Calculated properties

HSE06 gives Ti6CSb [R-3] a volume of 16 A^3/atom.
WC gives AlIn2AgF6 [Fm-3m] a computed band gap Eg of 2.9 eV.
r2SCAN gives Al2Ca3Te6 [R3] a computed band gap Eg of 1.2 eV.
BLYP predicts that hexagonal Mn3Ge [P63/mmc] (-2.25% uniaxial strain along [0001]) has a net magnetization of 1.5 μB/atom. Experiment gives unstrained Mn3Ge (D0_22, I4/mmm) a saturation moment per atom of 0.23 μB (298 K, composition Mn3.4Ge).